Computed values

- LaPt2Al3 (C2/m): r2SCAN hyperbolic window width 0.00 eV, mean interband ε″ (800–2500 nm) 45